Calculated properties

CaFe3O5 in C2/m; r2SCAN meta-GGA; D_calc 4.68 g/cm3; cohesive energy Ec 5.29 eV atom⁻¹; Fermi-level density of states 0.386 per eV per atom
TlBiSe2 in P-3m1; r2SCAN+rVV10; heat of formation -0.4 eV atom⁻¹
SrMg2As2 in P-3m1; derived from G0W0 from HSE06; G₀W₀ quasiparticle gap opening relative to HSE06 0.56 eV
Ba3NiFe2O9 in P63mc; r2SCAN meta-GGA; heat of formation -2.1 eV atom⁻¹
LuCuP2Se6 in P31c; r2SCAN+rVV10; heat of formation -0.6 eV atom⁻¹
Pb2ZnMoO6 in Cm; r2SCAN+rVV10; volume per atom 13 Å³/atom
NaTcO(AsO4) in Pna2_1; r2SCAN meta-GGA; computed E_gap 1.6 eV
Th3NbAlSn4 in Cmcm; r2SCAN meta-GGA; heat of formation -0.5 eV atom⁻¹
matlockite-type SrBrF; rev-vdW-DF2; D_calc 4.77 g/cm3; energy above the lowest-energy combination of other phases -64 meV per atom
NaTi2S4 in R-3m; r2SCAN meta-GGA; D_calc 3.07 g/cm3; energy above the lowest-energy combination of other phases 37 meV per atom; cohesive energy Ec 4.73 eV atom⁻¹; Fermi-level density of states 0.55 per eV per atom
K2Te7 in R-3; r2SCAN+rVV10; bulk modulus B 22 GPa
CuRhCl4 in Imma; r2SCAN meta-GGA; maximum atomic magnetic moment μ_max 0.20 Bohr magnetons; volume magnetization μ0M 0.05 T; abs((N_↑ − N_↓)/(N_↑ + N_↓)) at EF 30 %; ferromagnetic stabilization energy relative to the lowest competing magnetic order 0.0 meV per magnetic atom